low-density a-InGaZnO4 (ρ = 5.53 g/cm³), Zn atom (bonded to 4 O; 3.34 Å from the defect) at an O vacancy holding one H (charge +1; as H on metal; the missing O was bonded to 1 Ga and 2 Zn; nearest metals Ga at 1.7 Å, Zn at 1.8 Å, Zn at 2.4 Å, Zn at 3.3 Å and Zn at 3.4 Å)
functional: LAK on r²SCAN geometries
remark: such values missed their lab check; a learned potential made the glass
QCC C_Q for Zn-67: -29.4 MHz

a-Ga-Zn-O (cation ratio Ga:Zn = 1:1), Zn atom (bonded to 4 O at 1.84 to 2.33 Å), defect-free quenched configuration #2
functional: r2SCAN
remark: such values missed their lab check; a learned potential made the glass
QCC C_Q for Zn-67: -38.3 MHz
EFG asymmetry parameter η: 0.57

amorphous In-Ga-Zn oxide (In:Ga:Zn = 5:1:6), Zn atom (bonded to 4 O; to 5 O without the defect; 3.99 Å from the defect) at interstitial H (charge -1; as H on metal; nearest metals Zn at 1.9 Å, In at 2.0 Å, In at 2.2 Å, Zn at 3.2 Å and Ga at 3.3 Å)
functional: LAK on r²SCAN geometries
remark: such values missed their lab check; a learned potential made the glass; usually not the lowest form at this charge
QCC C_Q for Zn-67: -23.0 MHz

a-Ga-Zn-O (cation ratio Ga:Zn = 1:2), Zn atom (bonded to 3 O at 1.81 to 1.92 Å), defect-free quenched configuration #1
functional: HSE06 on r²SCAN geometries
remark: such values missed their lab check; a learned potential made the glass
QCC C_Q for Zn-67: 55.4 MHz

amorphous In-Zn oxide (In:Zn = 1:3), Zn atom (neighbours O at 1.86, 1.92 and 2.01 Å; nearest metal Zn at 2.91 Å; 2.82 Å from the defect) at interstitial H (charge +1; as a hydroxyl; nearest metals Zn at 2.3 Å, In at 2.7 Å, Zn at 2.7 Å, Zn at 2.8 Å and In at 2.8 Å)
functional: HSE06 on r²SCAN geometries
remark: such values missed their lab check; a learned potential made the glass
QCC C_Q for Zn-67: 42.6 MHz
EFG asymmetry parameter η: 0.48

a-Ga-Zn-O (cation ratio Ga:Zn = 1:5), Zn atom (bonded to 3 O; to 4 O without the defect; 3.56 Å from the defect) at an O vacancy holding one H (charge +1; as H on metal; the missing O was bonded to 4 Zn; nearest metals Zn at 1.7 Å, Zn at 2.1 Å, Zn at 2.8 Å, Zn at 3.2 Å and Zn at 3.6 Å)
functional: LAK on r²SCAN geometries
remark: such values missed their lab check; a learned potential made the glass; includes a lasting rearrangement of the glass
QCC C_Q for Zn-67: 48.5 MHz

non-crystalline In–Ga–Zn oxide with [In]:[Ga]:[Zn] = 1:2:1, Zn atom (bonded to 5 O at 1.94 to 2.13 Å), defect-free quenched configuration #2
functional: r²SCAN with semicore states
remark: such values missed their lab check; a learned potential made the glass
QCC C_Q for Zn-67: 23.3 MHz

non-crystalline In–Ga–Zn oxide with [In]:[Ga]:[Zn] = 1:3:6, Zn atom (bonded to 3 O; to 4 O without the defect; 3.45 Å from the defect) at interstitial H (charge -1; as a hydroxyl; nearest metals Zn at 2.4 Å, Zn at 2.4 Å, In at 2.6 Å, Zn at 2.7 Å and Zn at 2.7 Å)
functional: HSE06 on r²SCAN geometries
remark: such values missed their lab check; a learned potential made the glass; metals trap two of the electrons, and in HSE06 such forms are almost never as stable as charge +1
QCC C_Q for Zn-67: 14.5 MHz

amorphous In-Ga-Zn oxide (In:Ga:Zn = 1:1:4), Zn atom (bonded to 4 O; 3.26 Å from the defect) at an O vacancy (charge +2; the missing O was bonded to 1 In, 1 Ga and 1 Zn; nearest metals Ga at 1.9 Å, In at 2.1 Å, Zn at 2.3 Å, Zn at 3.2 Å and Zn at 3.3 Å)
functional: HSE06 on r²SCAN geometries
remark: such values missed their lab check; a learned potential made the glass; includes a lasting rearrangement of the glass; the sign means little, as η is near 1
QCC C_Q for Zn-67: 11.1 MHz

a-In-Zn-O (cation ratio In:Zn = 1:5), Zn atom (bonded to 4 O at 1.90 to 1.98 Å), defect-free quenched configuration #1
functional: HSE06 on r²SCAN geometries
remark: such values missed their lab check; a learned potential made the glass
QCC C_Q for Zn-67: 17.4 MHz

amorphous In-Ga-Zn oxide (In:Ga:Zn = 3:1:1), Zn atom (neighbours O at 1.91, 1.94 and 2.01 Å; H at 1.70 Å; nearest metal Zn at 2.97 Å; 1.7 Å from the defect) at interstitial H (charge -1; as H on metal; nearest metals Zn at 1.7 Å, In at 1.9 Å, Zn at 2.3 Å, In at 2.7 Å and In at 3.3 Å)
functional: LAK on r²SCAN geometries
remark: such values missed their lab check; a learned potential made the glass; usually not the lowest form at this charge; includes a lasting rearrangement of the glass
QCC C_Q for Zn-67: -20.9 MHz
EFG asymmetry parameter η: 0.84

amorphous In-Ga-Zn oxide (In:Ga:Zn = 4:2:3), Zn atom (bonded to 4 O at 1.89 to 2.05 Å), defect-free, quenched sample 3
functional: LAK on r²SCAN geometries
remark: such values missed their lab check; a learned potential made the glass
QCC C_Q for Zn-67: -19.7 MHz

non-crystalline In–Ga–Zn oxide with [In]:[Ga]:[Zn] = 1:3:2, Zn atom (with a share of the trapped electrons; neighbours O at 1.98, 2.04 and 2.19 Å; nearest metal Ga at 2.37 Å; 2.45 Å from the defect) at interstitial H (charge -1; as a hydroxyl; nearest metals Ga at 2.3 Å, Zn at 2.5 Å, Ga at 2.8 Å, Zn at 2.8 Å and Ga at 2.9 Å)
functional: HSE06 on r²SCAN geometries
remark: such values missed their lab check; a learned potential made the glass; metals trap two of the electrons, and in HSE06 such forms are almost never as stable as charge +1
QCC C_Q for Zn-67: 23.6 MHz
EFG asymmetry parameter η: 0.74

non-crystalline In–Ga–Zn oxide with [In]:[Ga]:[Zn] = 3:1:2, Zn atom (bonded to 4 O at 1.93 to 2.06 Å), defect-free quenched configuration #3
functional: HSE06 on r²SCAN geometries
remark: such values missed their lab check; a learned potential made the glass
QCC C_Q for Zn-67: 29.2 MHz

amorphous In-Ga-Zn oxide (In:Ga:Zn = 1:1:2), Zn atom (bonded to 4 O; 3.26 Å from the defect) at interstitial H (charge -1; as a hydroxyl; nearest metals Zn at 2.4 Å, Zn at 2.5 Å, In at 2.7 Å, Zn at 2.8 Å and Zn at 3.3 Å)
functional: r2SCAN
remark: such values missed their lab check; a learned potential made the glass; metals trap two of the electrons, and in HSE06 such forms are almost never as stable as charge +1; includes a lasting rearrangement of the glass
QCC C_Q for Zn-67: 20.3 MHz
EFG asymmetry parameter η: 0.51

non-crystalline In–Ga–Zn oxide with [In]:[Ga]:[Zn] = 10:1:1, Zn atom (bonded to 5 O; 3.30 Å from the defect) at interstitial H (charge -1; as H on metal; nearest metals In at 1.9 Å, In at 2.0 Å, Ga at 2.8 Å, Ga at 3.0 Å and In at 3.1 Å)
functional: LAK on r²SCAN geometries
remark: such values missed their lab check; a learned potential made the glass; usually not the lowest form at this charge
QCC C_Q for Zn-67: -21.3 MHz